DFT results

Crystal  Space group  System  Method  Remark  Result
gas-phase reaction SiMeCl3 → SiCl3 + Me  -  -  a collision-limit estimate on ωB97M(2)//PBE0-D3(BJ)  not checked against measurements  log10(k∞,max/s⁻¹) at 200 °C -25.6; log10(k∞,max/s⁻¹) at 300 °C -17.9; log10(k∞,max/s⁻¹) at 400 °C -12.5
aqueous-phase reaction between HF and SiF(OH)2(CH2SiH3) forming SiH3(CH3) and SiF2(OH)2  -  in pure water, 1 M undissociated molecules, continuum solvation only  ωB97M-V/SMD//B3LYP-D4  checked against only a few measurements; the continuum hydrates HF too weakly  ΔG_rxn at 25 °C -119.5 kJ/mol; reaction energy (electronic, no ZPE or thermal corrections) -114.7 kJ/mol
amorphous indium gallium zinc oxide with an atomic ratio of In:Ga:Zn = 2:1:1  -  O atom (bonded to 3 In; 3.10 Å from the defect) at an O vacancy (charge +2; the missing O was bonded to 2 In and 1 Zn; nearest metals In at 2.5 Å, In at 2.5 Å, Zn at 2.6 Å, Ga at 2.7 Å and Ga at 3.4 Å)  r2SCAN  not checked against measurements; a learned potential made the glass; without the cell's charged background, about 0.2 eV higher per unit of positive charge; with the core hole its sign may differ  O 1s binding energy shift in the initial-state approximation, relative to the O mean in the pristine film -0.42 eV; ΔE_B(O 1s, initial state) with respect to the same site in the defect-free cell 0.20 eV
a-Al2O3 slab with 7.2 surface OH per nm²  -  methoxytrimethylsilane adsorbed, 1.11 nm² periodic slab model  optB88-vdW//r²SCAN+rVV10  not checked against measurements; one patch of a glass that a learned potential made; the slab has a lower form  adsorption energy for molecular (undissociated) adsorption, negative if favorable -1.27 eV
diamond cubic Si  -  N_i, overall spin moment 1 μB when the defect charge is 0, 0 μB when it is -1, metastable arrangement when it is -1  r²SCAN + one-dimensional multiphonon theory with HSE06 coupling  one charge would lose its carrier to a band; such values missed their lab check badly, and real capture can be far faster  direct multiphonon electron capture cross-section at room temperature, charge state 0 2.5e-15 cm²
α-cristobalite SiO2(101) with 4.9 single silanols per nm²  -  O atom (in H5HfO3Si; bonded to H and Hf; accepting an H bond from O; one of 2 alike) of the adsorbed product of the step Hf-O-H* + SiH3(NiPr2) → Hf-O-SiH3* + HNiPr2 (earlier: HfCl4 binds at O-H and loses Cl as HCl, then H2O replaces the grafted group's Cl with OH, releasing HCl (three times)), coverage 0.61 per nm²  r²SCAN ΔSCF on r²SCAN+rVV10 geometries  its lab check passed, but had no case like this; the product may have lower forms  O 1s BE (vs. E_vac of the adsorbate-free surface, one-point calibration to experiment) 537.69 eV; E_B(O 1s) − E_B(substrate O 1s) -0.28 eV; initial-state O 1s chemical shift referenced to the substrate signal -0.25 eV; relaxation contribution to the O 1s chemical shift with respect to the substrate peak -0.03 eV
gas-phase dissociative ionization e⁻ + WOCl4(NHMe2) → WCl4(NHMe2) + O⁺ + 2 e⁻  -  -  r²SCAN-D4//ωB97X-D3(BJ)  not checked against measurements  thermochemical threshold E_th(0 K) 19.76 eV
cubic NiAl intermetallic  Pm-3m, no. 221  strained along the (100) plane normal, no lateral cell relaxation  r2SCAN  run without spin, though a magnetic state lies lower at the highest stress; past the first instability in r2SCAN  true stress at 21% tensile strain 25.4 GPa; true stress at 24% tensile strain 27.1 GPa; true stress at 27% tensile strain 28.5 GPa; true stress at 30% tensile strain 29.8 GPa; true stress at 33% tensile strain 30.7 GPa; true stress at 36% tensile strain 31.7 GPa
elementary step CH3OH* + F* ⟶ CH3O* + HF* on F-precovered Mo(110) at 10.7 F per nm²  -  periodic surface cell of 1.12 square nanometres  optB88-vdW//rev-vdW-DF2  the same calculation in rev-vdW-DF2 missed its lab check on clean surfaces' barriers; the layer rearranges into a lower form than its reference; the layer rearranges into a higher form than its reference, and a lower one may exist; the layer has a lower arrangement that the search missed  E_act vs. separately adsorbed reactants 0.33 eV
cubic InP  F-43m, no. 216  Nb_In, RTA at 300 K, 1×10^20 uncharged defects per cm³, each with 2 unpaired electrons  r²SCAN + T-matrix and Boltzmann transport  this method missed its lab check; leaves out scattering by the defect's spin or reorientation  cut-off frequency below which phonon modes account for 50% of the lattice heat conduction 1.3 THz; phonon mean free path Λ corresponding to a normalized cumulative thermal conductivity of 50% 550 nm
reaction SiH(CF3)(g) → SiH(g) + CF3(g)  -  -  ωB97M-V//ωB97X-D3(BJ)  not checked against measurements  bond dissociation energy (BDE) at 0 K 3.14 eV
free pair of neutral iron and ruthenium atoms  -  for the lowest state found, signed by the polarity of the ruthenium end  scalar-relativistic r²SCAN  -  dipole moment with the atoms 0.25 Å apart -0.73 D; dipole moment with the atoms 0.3 Å apart -0.52 D; dipole moment with the atoms 0.35 Å apart -0.62 D; dipole moment with the atoms 0.4 Å apart 0.87 D; dipole moment with the atoms 0.45 Å apart 1.16 D; dipole moment with the atoms 0.5 Å apart 1.36 D
aqueous conversion of [Pb(C2H6O7P2)(H2O)3] (roughly square pyramidal, singlet, ligand bound by 2 phosphoryl O, protonated at alcohol O and phosphoryl O ×2) to [Pb(C2H6O7P2)(H2O)2] (seesaw, singlet, ligand bound by 2 phosphoryl O, protonated at alcohol O and phosphoryl O ×2)  -  balanced by liquid water; ligand, in any protonation state: 1-hydroxyethane-1,1-diphosphonate  ωB97M-V/SMD//B3LYP-D4 with no outer waters  not checked against measurements  ΔG°(25 °C) -7.2 kJ/mol
unsupported (001) nanosheet comprising 12 cationic layers of orthorhombic Pca21-HfO2  -  c as the polar axis, uptake of 2 H2O per surface plus transfer of 1 H⁺ from the positive to the negative surface, cell area 26 Å²  r²SCAN+rVV10  not checked against measurements  percentage change from bulk in the separation of cation layers 1 and 2 (labelled from the positively polarised face) -0.2 %; percentage change from bulk in the separation of cation layers 2 and 3 (labelled from the positively polarised face) -0.5 %; percentage change from bulk in the separation of cation layers 3 and 4 (labelled from the positively polarised face) -0.1 %; percentage change from bulk in the separation of cation layers 4 and 5 (labelled from the positively polarised face) -0.1 %; percentage change from bulk in the separation of cation layers 5 and 6 (labelled from the positively polarised face) -0.1 %; percentage change from bulk in the separation of cation layers 6 and 7 (labelled from the positively polarised face) -0.1 %
zinc-blende SiGe  -  P_Ge-H_i, an ordered alloy, charge 0, atom: Si with 1 H at 1.53 Å, 3 Ge at 2.37 Å and 1 P at 3.05 Å, 1.5 Å from the defect  r²SCAN ΔSCF  such values missed their lab check; one k-point can split like atoms by about 0.3 eV; the frozen core may make Si's shifts 10 to 20% too large  initial-state term of ΔE_B(Si 2p) (defective minus perfect crystal) -0.30 eV; ΔE_B(Si 2p) due to final-state effects (vs. the pristine host) 0.09 eV
fluorine replacing one silicon atom in the topmost atomic plane of the cobalt/silicon-terminated (110) surface of CoSi2  -  F moves off-site on relaxation  r²SCAN+rVV10 on rescaled rev-vdW-DF2 geometries  the same calculation in rev-vdW-DF2 missed its lab check on pure metals  formation energy of substitutional F on the Si site relative to HF(g) − 1/2 H2(g) and Si(s) 0.24 eV; energy change on moving the impurity to this site from an equivalent site 3.8 Å below the surface -2.89 eV